Calculated properties

Au$_{2}$Tl$_{2}$Br in I4/mmm by r2SCAN+rVV10, from the optical spectrum => plasma frequency of the conduction electrons 4.31 eV